Calculated properties

amorphous InZnO_x (In/Zn = 1/5), Zn atom (bonded to 3 O; to 4 O without the defect; 3.09 Å from the defect) at interstitial H (charge -1; as H on metal; nearest metals Zn at 1.6 Å, Zn at 1.9 Å, Zn at 2.1 Å, Zn at 3.0 Å and Zn at 3.1 Å) / HSE06 on r2SCAN geometries (remark: such values missed their lab check; a learned potential made the glass; usually not the lowest form at this charge) / quadrupole coupling C_Q of ⁶⁷Zn: 55.1 MHz
gaseous BMe2(OSiMe3), name: dimethyl(trimethylsiloxy)borane / binary-encounter-Bethe (BEB) theory on G0W0 levels//ωB97X-D3(BJ) (remark: not checked against measurements) / electron-impact ionization rate coefficient (Maxwellian electrons, kT = 2 eV): 3.5e-16 m³/s / electron-impact ionization rate coefficient (Maxwellian electrons, kT = 3 eV): 3.5e-15 m³/s / electron-impact ionization rate coefficient (Maxwellian electrons, kT = 5 eV): 2.6e-14 m³/s / electron-impact ionization rate coefficient (Maxwellian electrons, kT = 10 eV): 1.5e-13 m³/s
WF₅ + NiPr₂ dissociation channel of the isolated WF₅(NiPr₂) molecule / ωB97M-V//ωB97X-D3(BJ) (remark: not checked against measurements) / bond dissociation energy at 0 K: 2.90 eV
the reaction Al(Me-amd)I2* → Al(Me-amd)I* + I* on Al/Cu-terminated η2-CuAl(001) (axes b < c < a), Me-amd: N,N'-dimethylacetamidinate / RPBE//rev-vdW-DF2 (remark: this method puts whole depositions too far uphill) / reaction energy (each species adsorbed separately): -0.44 eV
cubic In₂O₃, nitrogen–vacancy complex (NO–VIn), 6-fold O-coordinated In site, mean distance 2.19 Å, total magnetic moment 1 μB for q = +1 and 2 μB for q = 0, metastable configuration for q = +1 / HISS (remark: one charge is never the lowest (negative U); the host also self-traps holes; from an extrapolated curve; such barriers missed their lab check, and real ones can be far lower) / classical capture barrier from the configuration-coordinate curves (hole capture at charge 0): 0.07 eV
an extra F atom in amorphous W64B20N16, in one cell, at the highest saddle of the easiest endless path, with nearby atoms W 2.02, W 2.07, W 2.31, W 2.41 Å away / DFT-r2SCAN (remark: a learned potential made the glass; no mode is imaginary here, as the unstable one also moves the host) / vibrational frequency of F in the fixed host (lowest of three modes): 130 cm⁻¹ / vibrational frequency of F in the fixed host (middle of three modes): 419 cm⁻¹ / vibrational frequency of F in the fixed host (highest of three modes): 561 cm⁻¹
F⁻-induced cleavage of the Si-C bond of SiF₃-CH₂F in water (cluster model of an as-deposited or plasma-treated low-k film), microsolvated by 3 extra waters, 1 mol/L etchant, associative route / ωB97M-V/C-PCM//B3LYP-D4 (remark: this method missed its lab check) / Gibbs energy barrier at 25 °C (largest rise from the reactants or any minimum reached first): 114.7 kJ/mol / log10 of the Eyring rate per bond in s⁻¹ (25 °C, 1 mol/L of etchant): -7.3
Be [P6₃/mmc, No. 194], under (0001)[1-100] shear, all other stress components relaxed / DFT-r2SCAN / strain energy (at 1.4% shear strain): 0.8 meV/atom / strain energy (at 3.5% shear strain): 5.3 meV/atom / strain energy (at 7% shear strain): 20.6 meV/atom / strain energy (at 10.5% shear strain): 44.7 meV/atom / strain energy (at 12.2% shear strain): 59.2 meV/atom / strain energy (at 14% shear strain): 74.5 meV/atom
one Sc atom on defect-free freestanding single-layer 1T-HfS₂, adsorbed state, relaxed / r2SCAN+rVV10 (remark: the spin state depends on the k-mesh) / Hirshfeld moment of Sc: 0.55 μB / net spin moment: 3 μB
rock-salt TaC, ruthenium atom occupying a tantalum lattice site (RuTa) / DFT-r2SCAN (remark: not checked against measurements) / isotropic principal value of the elastic dipole (positive if it expands the crystal): -3.1 eV
clean (10-10) facet of AlN, etch step *NH2 + *NH → *N + NH3(g) (NH3 forming from NH2 and a neighbouring NH; once the site has reacted with 3 HBr), cell area 0.93 nm² / r2SCAN+rVV10 / change in the cell's outward dipole (at the transition state, from the surface before the step): -0.04 e Å / highest occupied level of the slab (after the step, with any gaseous product gone, relative to vacuum): -6.88 eV / lowest unoccupied level of the slab (after the step, with any gaseous product gone, relative to vacuum): -4.43 eV / change in the cell's outward dipole (after the step, with any gaseous product gone, from the surface before the step): -0.22 e Å
gaseous SbH2(NiPr2), name: (diisopropylamido)dihydridoantimony / G0W0@ωB97X-D3(BJ)//ωB97X-D3(BJ) (remark: not checked against measurements) / binding energy of occupied level 8 (counted from the highest, with levels of like energy grouped): 13.1 eV / binding energy of occupied level 9 (counted from the highest, with levels of like energy grouped): 13.6 eV / binding energy of occupied level 10 (counted from the highest, with levels of like energy grouped): 14.1 eV / binding energy of occupied level 11 (counted from the highest, with levels of like energy grouped): 14.4 eV / binding energy of occupied level 12 (counted from the highest, with levels of like energy grouped): 14.9 eV / binding energy of occupied level 13 (counted from the highest, with levels of like energy grouped): 15.4 eV
hydroxylated (-111) surface of monoclinic HfO₂ (2.3 terminal OH/nm², 2.3 bridging OH/nm², 2.3 H₂O/nm²), O atom (bonded to H and C; donating an H bond to O) of intact adsorbed acetic acid, θ = 0.76 nm⁻² / r2SCAN ΔSCF on r2SCAN+rVV10 geometries (remark: its lab check passed, but had no case like this; at best metastable, as a reacted form is lower) / core-level O 1s binding energy (from the vacuum level of the adsorbate-free surface, calibrated to one measured line): 538.08 eV / core-level O 1s binding-energy shift (relative to the substrate's own line): 3.34 eV / initial-state part of the O 1s shift (relative to the substrate's own line): 1.98 eV / final-state (screening) part of the O 1s shift (relative to the substrate's own line): 1.36 eV
amorphous In-Ga-Zn oxide (In:Ga:Zn = 5:1:6), O atom (bonded to 2 In and 1 Zn; 2.94 Å from the defect) at an O vacancy (charge 0; the missing O was bonded to 2 In and 1 Ga; nearest metals In at 1.6 Å, Ga at 1.7 Å, In at 2.4 Å, Zn at 3.3 Å and In at 3.6 Å) / DFT-r2SCAN (remark: such values missed their lab check; a learned potential made the glass; it may ionize in a larger cell) / quadrupole coupling C_Q of ¹⁷O: 4.17 MHz / field-gradient asymmetry η: 0.77
anatase-type TiO₂ with Ti-site co-doping by 1 In and 1 V per 16 formula units, most stable of the configurations tested, unstressed, P1 space group, axes in the ideal anatase setting with a ≤ b / DFT (LDA) (remark: not checked against measurements; the cell is polar, so this may be a frozen ferroelectric's response; includes local shifts around the defects) / ionic polarization from formal charges: 5.3 μC/cm²
pristine GaN (10-10) facet, F atom (bonded to Ga of the surface; F-surface Ga 1.75 Å) of reacted SF6 (split into F3S (on N), F (on N) and 2 × F (on Ga)), θ = 1.01 nm⁻² / PBEsol ΔSCF on r2SCAN+rVV10 geometries (remark: not checked against measurements; other products may be lower) / core-level F 1s binding-energy shift (relative to F bonded to S in gaseous SF6): -6.22 eV